Calculated properties

alpha-tungsten monoboride(110) slab, 6.6 Å slab / vdW-DF / density of states within about 0.4 eV of the Fermi level 0.441 states/eV per atom
Cu2Co (C2/m, No. 12) / MACE-MPA-0 (machine-learned potential) / lowest optical phonon at the zone centre (negative if imaginary) 97.85 cm⁻¹
MnP-type tungsten monophosphide(100) slab, 11.4 Å slab / DFT (LDA) / surface energy 2.65 J/m2
AlGa4As5 (Cm, No. 8), neutral vacancy on the Ga sublattice (VGa) (site 3 of 4), 30-atom cell, chemical potentials of the pure elements / DFT (PBEsol) (remark: doubtful: it includes the strain energy of another functional's geometry) / formation energy 3.70 eV
Rh2BaAsP (I4mm, No. 107) / PET-MAD-S 1.6 (machine-learned potential) / lowest optical phonon at the zone centre (negative if imaginary) 73.86 cm⁻¹
PtHfSe4 (P-3m1, No. 164) / r2SCAN+D3(BJ) (remark: doubtful: the average over energy may be far from the value at the Fermi level itself, and can even change the other way) / density of states within about 0.4 eV of the Fermi level 0.072 states/eV per atom
Al3GaIn2P6 (Cm, No. 8) / DFT (PBE) / static dielectric constant 12.0
w-BN (P63mc), (11-20) surface, 6.4 Å film / DFT (PBE) / electron affinity 2.73 eV; vs experimental value: BN (cubic, F-43m): electron affinity = -0.3 eV
Pt3S2Se4(010) slab (Cm, No. 8), 7.4 Å slab / DFT (PBE) / work function 5.03 eV
Sb4SeS3Te2 (Pm, No. 6) / PET-OMat-S+D3(BJ) (machine-learned potential) / formation energy -0.27 eV/atom
BiSbTe3 (C2/m), sheet, 2 layers / SevenNet-0+D3(BJ) (machine-learned potential) / cleavage energy 0.43 J/m2
Ga4AlSb5 (R3m), (11-20) surface, 6.6 Å film / r2SCAN+D3(BJ) / ionization energy 4.86 eV
SnSi (F-43m, No. 216), B-on-Sn substitution (BSn), 1 in every 16 substituted / DFT (LDA) (remark: doubtful: it includes the strain energy of another functional's geometry) / substitution energy 0.60 eV
WTeSe (Pm, No. 6) / PBE+D3(BJ) / lattice constant a 6.088 Å / lattice constant b 3.368 Å / lattice constant c 13.18 Å / density 9.625 g/cm³ / mean distance to the nearest neighbour 2.619 Å / β of the conventional cell 94.13 °
Hf2CN (P2/m, No. 10), H-on-N substitution (HN) (site 1 of 2), 1 in every 6 substituted / DFT (r2SCAN) / substitution energy 3.40 eV
W2Mo2TeS3Se4 (Pm) / revTPSS / hole mass (harmonic mean over directions) 0.972 m_e